gaseous SiHCl, name: chlorosilylene by ωB97X-D3(BJ) → Si-H distance 1.522 Å, Si-Cl distance 2.074 Å, Cl-Si-H angle 95 degrees
the first transition state in the aqueous cleavage of the Si-H bond of SiH(SiH3)2-H (a cluster model of silicon) by two HF, 3 further explicit waters, etchant at 1 mol/L, its parts already together, associative path; at this point: Si-F forms and 4 H transfers by B3LYP-D4/C-PCM → Si-H distance (bond to the leaving group) 1.612 Å, magnitude of the imaginary frequency 305 cm-1, Si-F distance (forming bond) 1.881 Å, angle between the forming bond and the bond to the leaving group 179 degrees